Within HSE06 on r²SCAN geometries, an O atom (neighbours Ga at 1.84 Å (which has 4 O), Zn at 1.99 Å (4 O), In at 2.11 Å (5 O), In at 2.61 Å (4 O); 3.28 Å from the defect) at an O vacancy with one H 2.6 Å away (charge -1; as H on metal; the missing O was bonded to 2 In and 2 Zn; the metals nearest to the vacant site are In at 1.6 Å, In at 2.0 Å, Zn at 2.2 Å, Zn at 2.3 Å and Ga at 3.4 Å) in underdense amorphous InGaZnO4 of density 5.24 g/cm³ (remark: such values missed their lab check; a learned potential made the glass; metals trap two of the electrons, and in HSE06 such forms are almost never as stable as charge +1) is found to have a ¹⁷O QCC (C_Q) of -3.33 MHz and an EFG asymmetry parameter η of 0.65.

Within HSE06 ΔSCF on r²SCAN geometries, the Sr_La–Sr_La center in rhombohedral perovskite lanthanum aluminium oxide (charge 0, atom: Sr with 12 O at 2.58 to 2.90 Å and 2 Al at 3.23 to 3.24 Å, part of the defect) (remark: such values missed their lab check, which had only other elements) is found to have a Sr 3d core-level shift with respect to Sr_La in the -1 charge state of 0.34 eV.

Within r²SCAN+rVV10, a shorted capacitor of polar (Pca21) Hf0.5Zr0.5O2 (001) between W(110) electrodes (8 cation planes thick, ordered alloy, bcc W strained to fit the film, abrupt single-domain model, polarization counted from cubic fluorite, with Ti in place of the metal of the electrode's first plane at its top interface, polarized toward the top interface, planes counted from the interface that the polarization points away from) (remark: not checked against measurements) is found to have a PDOS of cation plane 1 at the Fermi level of 0.14 per eV per cation, a PDOS of cation plane 2 at the Fermi level of 0.0095 per eV per cation, a PDOS of cation plane 3 at the Fermi level of 0.00064 per eV per cation, a PDOS of cation plane 4 at the Fermi level of 0.00020 per eV per cation, a PDOS of cation plane 5 at the Fermi level of 0.0013 per eV per cation and a PDOS of cation plane 6 at the Fermi level of 0.019 per eV per cation.

The Hf_Si–Hf_Si center in β-trisilicon tetranitride (charge -1, spin 1/2, about C1 symmetry, nucleus: Si with 4 N at 1.67 to 1.76 Å, 2.99 Å from the atom with the most spin) was studied in r²SCAN on HSE06 geometries, where its integrated spin magnetization in the atom's Voronoi volume equals 0.007 electrons.

CH2NH2* → CH2* + NH2* on Si-terminated Mo5Si3(110) was studied in rev-vdW-DF2 (remark: this method missed its lab check), where its reaction barrier measured from the adsorbed reactant equals 1.16 eV.

Within r²SCAN on HSE06 geometries, Ag_In in bixbyite diindium trioxide (Ia-3) (charge -1, spin 1/2, on the In site with 6 O at a mean 2.19 Å, about C2 symmetry, nucleus: O with 3 In at 2.13 to 2.18 Å and 1 Ag at 2.29 Å, 2.29 Å from the atom with the most spin, mean of 2 alike) (remark: in a test radical the isotropic part was over 25% off the all-electron value) is found to have a Fermi contact hyperfine coupling a_iso of ¹⁷O of -38.9 MHz and a uniaxial hyperfine constant b of the oxygen-17 nucleus (A∥ = a + 2b) of -17.8 MHz.

the reaction Zr(CH3O)(MeCp)2(CH3)(g) + 2 [AlCl3]2(g) + 5/2 H2(g) → ZrAl3(s) + Al(CH3)Cl2(g) + 2 cyclo[C(CH2)CHCHCHCH](g) + CO(g) + 10 HCl(g) was studied in optB88-vdW//rev-vdW-DF2 (remark: this method missed its lab check, putting depositions too far uphill), where its ZPE-uncorrected reaction energy (electronic energies only) equals 19.21 eV, its Gibbs reaction energy at 200 °C, all gases at 1 bar each equals 12.49 eV, its Gibbs reaction energy at 300 °C, all gases at 1 bar each equals 11.25 eV and its Gibbs reaction energy at 400 °C, all gases at 1 bar each equals 10.01 eV.

Within optB88-vdW//rev-vdW-DF2, adsorbed CH2NH2 → adsorbed CHNH2 + adsorbed H on θ-CuAl2(101) with Al/Cu termination (remark: the same calculation in rev-vdW-DF2 missed its lab check) is found to have a reaction barrier measured from the adsorbed reactant of 1.39 eV.